{"formula": "Hf3Ti2W", "sg": "Cmmm", "xc": "PET-MAD-S 1.6 (machine-learned potential)", "average volume per atom [Å^3/atom]": 19.6}
{"formula": "trigonal KCdBiCl6(11-20) surface", "sg": "P312, #149", "case": "3.5 Å thin film", "xc": "AM05", "ionization potential (IP) [eV]": 6.70}
{"formula": "Ba2Se3", "sg": "I41md", "case": "(110) surface, 8.6 Å film", "xc": "DFT-HSE06", "calculated minimum direct band gap [eV]": 2.476}
{"formula": "MoRu6", "sg": "C2/m", "case": "(100) surface, 8.4 Å film", "xc": "WC", "electronic DOS in a window of about ±0.2 eV centered on the Fermi energy [states/eV per atom]": 1.128}
{"formula": "trigonal ScIn2N3", "sg": "P3m1, #156", "xc": "PET-MAD-S 1.6 (machine-learned potential)", "B0 [GPa]": 135}
{"formula": "monoclinic Mg3Lu2ScN3O3", "sg": "C2/m, #12", "xc": "DFT-r2SCAN", "polycrystalline shear wave velocity [km/s]": 4.506, "Debye temperature from elastic constants [K]": 656.7}
{"formula": "Ti2Cr2C3", "sg": "R-3m", "xc": "MACE-MPA-0 (machine-learned potential)", "average volume per atom [Å^3/atom]": 10.5}
{"formula": "monoclinic MgPb3S4", "sg": "C2/m, #12", "case": "Sb(Mg), substitution level 1/6", "xc": "DFT-HSE06", "calculated widest DOS gap near the Fermi level EF [eV]": 0.346, "calculated HOMO-LUMO gap [eV]": 0.000}
{"formula": "tetragonal AuAg2Sn", "sg": "P4/mmm, #123", "case": "V(Ag)[0], 32-atom supercell, elemental reference states", "xc": "vdW-DF-cx", "remark": "doubtful: it includes the strain energy of another functional's geometry", "E_f [eV]": 0.68}
{"formula": "rhombohedral Ir4Rh", "sg": "R-3m, #166", "xc": "DFT-r2SCAN", "average volume per atom [Å^3/atom]": 14.1}
{"formula": "monoclinic RbKSe5(010) surface", "sg": "Cm, #8", "case": "12.6 Å thin film", "xc": "DFT-HSE06", "remark": "doubtful: the cells may differ in a second way, such as a distortion that only some of them made, so their differences needn't come from the stated change", "ionization potential (IP) [eV]": 4.65}
{"formula": "Ni2Cu3Al2In3", "sg": "Cm", "xc": "DFT-r2SCAN", "ΔEf [eV per atom]": -0.19}